## monoclinic NbTiO4 (#7)
MACE-MPA-0 (machine-learned potential) results
GH: 70.51 GPa
VRH Young's modulus: 185.1 GPa
ν_VRH: 0.312
longitudinal wave velocity of the polycrystalline aggregate: 6.863 km s⁻¹
transverse sound velocity vt of the polycrystalline aggregate: 3.584 km s⁻¹
Debye temperature from elastic constants: 548.2 K